DFT results

1. Au3Ag3Sn2 (No. 38): r2SCAN+rVV10+SOC density of states within about 0.4 eV of the Fermi level 0.295 states/eV per atom
2. GeSi2C2Sn (No. 156), neutral O interstitial, supercell size: 24 atoms: DFT-PBE density of states within about 0.4 eV of the Fermi level 0.093 states/eV per atom